First-principles data

r2SCAN+rVV10 predicts that Ba substituting for Mo (Ba_Mo) in 2H-molybdenum diselenide has a closest barium–selenium distance, charge state +1 of 2.81 Å and a Ba dopant offset from the lattice site at q = +1 of 0.68 Å. detailed balance with unit sticking on rev-vdW-DF2 predicts that Rh(MeCp)(chd) adsorbed on Rh(100) (chd: 1,3-cyclohexadiene) (remark: this method missed its lab check on binding energies; an adsorbed state has a lower form, perhaps behind a barrier) has a log10 of the rate constant for desorption in s⁻¹ at 200 °C of -1.3, a log10 of the rate constant for desorption in s⁻¹ at 300 °C of 1.9 and a log10 of the rate constant for desorption in s⁻¹ at 400 °C of 4.2. r2SCAN ΔSCF on r2SCAN+rVV10 geometries gives an O atom (bonded to H and C, and to 2 La of the surface) of intact adsorbed HCOOH on bare hexagonal La2O3(0001) (coverage 0.83 per nm²) (remark: its lab check passed, but had no case like this; the substrate's O line converged slowly; at best metastable, as a reacted form is lower; a bond of the surface opens; a little less sure, as it converged slowly) a ΔBE(O 1s) vs. the substrate peak of 3.86 eV and a final-state component of the O 1s CLS (referenced to the substrate line) of 1.50 eV. PBE0-D3(BJ)/SMD//B3LYP-D4 with no outer waters gives the aqueous equilibrium [NbO(C6H5O2)(OH)2(H2O)] + C6H6O2 ⇌ [Nb(C6H4O2)(C6H5O2)(OH)2(H2O)] + H2O (ligand, in any protonation state: catecholate) (remark: not checked against measurements, and ωB97M-V/SMD's mean absolute error on binding constants is 9.3 log units) a log_10 K (25 °C) of 2.5. CCSD(T)//ωB97X-D3(BJ) predicts that the gas-phase dissociative electron attachment e⁻ + RhCp(NH3) → Rh(NH3) + Cp⁻ (remark: not checked against measurements; spin-contaminated) has a thermochemical threshold at 0 K of 1.83 eV. DFT (r2SCAN) predicts that Be substituting for Ga complexed with B substituting for Ga (Be_Ga–B_Ga) in gallium nitride (GaN) (total spin moment of 1 μB in the 0 charge state and 0 μB in the -1 charge state) (remark: the pair isn't bound at some charges) has a generalised configuration coordinate offset ΔQ between the 0 and -1 charge states of 2.57 amu^½ Å and a ΔR_max between charge states 0 and -1 of 0.46 Å. PBEsol with a finer k-mesh on r2SCAN+rVV10 geometries gives an MFM capacitor at V = 0 (film: Pca21 HfO2 (001), both electrodes: W (110)) (8 cation planes thick, bcc W strained to fit the film, abrupt single-domain model, polarization counted from cubic fluorite, with 1/2 O removed for each outermost cation at its top interface, polarized away from the top interface) (remark: the same calculation in HSE06 missed its lab check) an n-type Schottky barrier with polarisation pointing away from the interface of 1.59 eV, an electron barrier Φe at the interface with positive bound polarization charge of 2.10 eV, a p-type SBH (polarization away from the interface) of 2.81 eV and a Schottky barrier for holes ΦBp (P toward the contact) of 2.31 eV. DD-PBE0 on HSE06 geometries predicts that vanadium substituting for Si complexed with Ge substituting for Si in 4H-silicon carbide (4H polytype, charge 0, spin 1/2, on the hexagonal site of Si and the quasi-cubic site of Si, about Cs symmetry, nucleus: V with 4 C at 1.95 to 1.98 Å, part of the defect and with the most spin) (remark: transition-metal guests' couplings missed their lab check; the orbital term is left out, and may be large) has an isotropic hyperfine constant a_iso of vanadium-51 of -61.4 MHz and a vanadium-51 axial hyperfine parameter b (with A∥ = a + 2b) of -91.2 MHz. DD-PBE0 on r2SCAN geometries gives interstitial Ir in amorphous La2O3 (q = -1, EF = Eg/2 above the VBM, average of the lowest-energy sites of all cells) (remark: not checked against measurements; a learned potential made the glass; charge or spin leaves the guest in some cells; an electronic state is unsure; the glass settled further in some cells) a solution energy relative to a free Ir atom of -3.51 eV. DFT (r2SCAN) predicts that an O atom (bonded to 1 Ga and 3 Zn; 3.16 Å from the defect) at an O vacancy with one H 3.7 Å away (charge -1; as H on metal; the missing O was bonded to 2 Ga and 1 Zn; the metals nearest to the vacant site are Zn at 1.4 Å, In at 1.9 Å, Zn at 2.3 Å, Ga at 3.0 Å and Zn at 3.3 Å) in amorphous 1:1:2 indium-gallium-zinc oxide (remark: not checked against measurements; a learned potential made the glass; metals trap two of the electrons, and in HSE06 such forms are almost never as stable as charge +1; without the cell's charged background, about 0.2 eV higher per unit of positive charge; with the core hole its sign may differ) has an initial-state O 1s core-level shift (CLS) from the mean O binding energy in the defect-free film of -0.04 eV and a defect-induced initial-state shift in the O 1s binding energy of the same atom of -0.33 eV. PBEsol on HSE06 geometries gives Mg substituting for Al complexed with C substituting for N (Mg_Al–C_N) in aluminum nitride (AlN) (charge -1, spin 1/2, about C3v symmetry, nucleus: N with 3 Al at 1.84 to 1.86 Å and 1 Mg at 2.01 Å, 3.34 Å from the atom with the most spin, mean of 3 alike) a ¹⁴N Fermi contact hyperfine constant of 2.46 MHz, a ¹⁴N anisotropic hyperfine constant b (A∥ = a + 2b) of 1.56 MHz, a CQ(¹⁴N) of -0.48 MHz and a net spin within the atom's Voronoi cell of 0.029 electrons. DD-RSH-CAM predicts that Er on Al's site in Al2SbAs in P-4m2 (an ordered alloy) has an only stable charge state of 0.00 e. r2SCAN+rVV10//rev-vdW-DF2 predicts that (CH3)2NNH2 on the (110) surface of molybdenum precovered with 10.7 CO species per nm² (slab area 1.12 × 10⁻¹⁴ cm² per cell) (remark: the same calculation in rev-vdW-DF2 missed its lab check on clean surfaces) has an Ead (negative = bound) of -1.56 eV and an adsorption energy difference from the bare surface (positive if weaker) of 0.42 eV. DFT (r2SCAN) predicts that Si substituting for Y complexed with N substituting for O (Si_Y–N_O) in cubic yttrium oxide (net charge -2, at the Y lattice position having 6 O atoms 2.25 to 2.33 Å away) (remark: such values missed their lab check) has an initial-state O 1s BE shift vs. pristine bulk (one atom, 2.0 Å from defect center) of 0.14 eV, an initial-state O 1s BE shift vs. pristine bulk (one atom, 2.1 Å from defect center) of 0.13 eV, an initial-state O 1s BE shift vs. pristine bulk (one atom, 3.0 Å from defect center) of -1.15 eV, an initial-state O 1s BE shift vs. pristine bulk (one atom, 3.3 Å from defect center) of -1.30 eV, an initial-state O 1s BE shift vs. pristine bulk (one atom, 3.6 Å from defect center) of -1.02 eV and an initial-state O 1s BE shift vs. pristine bulk (one atom, 3.8 Å from defect center) of -0.51 eV. LAK on r2SCAN geometries gives a Zn atom (neighbours O at 1.98, 2.01 and 2.02 Å; H at 1.63 Å; nearest metal Zn at 2.68 Å; 1.63 Å from the defect) at an O vacancy holding one H (charge +1; as H on metal; the missing O was bonded to 3 Zn; nearest metals Zn at 1.7 Å, Zn at 1.8 Å, Zn at 2.7 Å, Zn at 2.9 Å and Zn at 3.2 Å) in amorphous In-Zn oxide (In:Zn = 1:2) (remark: such values missed their lab check; a learned potential made the glass) a ⁶⁷Zn NMR quadrupolar coupling parameter C_Q of 27.2 MHz and a quadrupolar asymmetry parameter ηQ of 0.31. DFT (r2SCAN) gives an O atom (neighbours In at 2.11 Å (which has 6 O), In at 2.11 Å (6 O), In at 2.18 Å (6 O), In at 2.50 Å (5 O); 2.36 Å from the defect) at interstitial H (charge -1; as H on metal; nearest metals In at 1.8 Å, In at 2.3 Å, Ga at 2.4 Å, Ga at 2.6 Å and Ga at 2.9 Å) in amorphous In-Ga oxide (In:Ga = 3:1) (remark: not checked against measurements; a learned potential made the glass; it may ionize in a larger cell; usually not the lowest form at this charge; without the cell's charged background, about 0.2 eV higher per unit of positive charge; with the core hole its sign may differ) an initial-state O 1s core-level shift (CLS) from the mean O binding energy in the defect-free film of -0.76 eV and a defect-induced initial-state shift in the O 1s binding energy of the same atom of -0.44 eV. r2SCAN on HSE06 geometries predicts that Ir substituting for In (Ir_In) in c-indium oxide (charge +1, spin 1/2, on the In site with 6 O at a mean 2.18 Å, about Ci symmetry, nucleus: O with 1 Ir at 2.00 Å and 3 In at 2.22 to 2.29 Å, 2.0 Å from the atom with the most spin, mean of 2 alike) has an e²qQ/h for ¹⁷O of -3.99 MHz and a net spin within the atom's Voronoi cell of 0.069 electrons. r2SCAN with half a core hole gives an O atom (neighbours Ga at 1.87 Å (which has 4 O), Ga at 1.94 Å (5 O), In at 2.29 Å (6 O)) in amorphous 2:3:1 indium-gallium-zinc oxide (defect-free quenched configuration #5, spectral broadening 1 eV, measured ZnO peak used as the energy calibration standard) (remark: not checked against measurements; a learned potential made the glass) an O K-edge absorption cross section at the 1st of 4 peaks of 1.26 Mb, an absolute height of the 2nd of 4 peaks in the oxygen K-edge absorption spectrum of 0.85 Mb, a σ_peak (O K-edge XAS, peak 3 of 4) of 0.91 Mb and a photoabsorption cross-section σ at O K-edge peak 4 of 4 of 0.46 Mb. PBEsol ΔSCF on r2SCAN geometries predicts that P on Si's site next to a vacancy of O in ZrSiO4 in I41/amd (charge +1, atom: P with 3 O at 1.60 Å, part of the defect) (remark: such values missed their lab check, which had only other elements) has a P 2p XPS chemical shift vs. P on the Si site (q = +1) of -1.65 eV. TASK predicts that C on Si's site with added F near the interface of SiO2 on the polar faces of 4H-SiC (5.8 Å into the 4H-SiC from interface 1, the Si face, (0001), of 4H-SiC against SiO2) (remark: one site in one model; includes a wider rearrangement of the stack; the same calculation in HSE06 missed its lab check) has an E(+3/+1) − EV in terms of the 4H-SiC valence band edge of 0.66 eV. binary-encounter-Bethe (BEB) theory on G0W0 levels//ωB97X-D3(BJ) predicts that gaseous RhMeCl (name: chloro(methyl)rhodium) (remark: not checked against measurements) has a peak electron-impact total ionization cross section (TICS) of 13.9 Å² and an electron energy at the ionization cross section maximum of 72 eV. r2SCAN+rVV10 predicts that OH adsorbed on low-cristobalite SiO2(101) with a surface Si–H density of 4.9 nm⁻² (molecular adsorption, coverage 0.61 nm⁻²) (remark: at best metastable, as a reacted form is lower in r2SCAN+rVV10) has a smallest interatomic distance between non-bonded adsorbate H and surface H atoms of 1.99 Å and a largest adsorption-induced change in O-H bond length of 0.001 Å. r2SCAN on rescaled PBEsol geometries gives a freestanding 1-nm-thick (111)-oriented thin film of nickel (Ni) in Fm-3m, cubic (at 300 K, for charge transport in the [1-21] direction in a slab of 5 atomic planes) (remark: not checked against measurements) a width-normalized ballistic conductance at ΔEF = -0.2 eV of 17.4 G₀/nm, a width-normalized ballistic conductance at ΔEF = -0.1 eV of 18.0 G₀/nm, a width-normalized ballistic conductance at ΔEF = +0.1 eV of 18.6 G₀/nm and a width-normalized ballistic conductance at ΔEF = +0.2 eV of 18.8 G₀/nm. hybrid DFT (HSE06) gives Cl on O's site next to Y on Zr's site in monoclinic ZrO2 in P21/c (charge -1, spin 1/2, on the O site with 3 Zr at a mean 2.09 Å, about C1 symmetry, nucleus: Y with 6 O at 2.16 to 2.35 Å and 1 Cl at 2.67 Å, part of the defect, 3.65 Å from the atom with the most spin) a net spin within the atom's Voronoi cell of 0.002 electrons and a d-orbital spin population in the atom's PAW sphere of 0.002 electrons.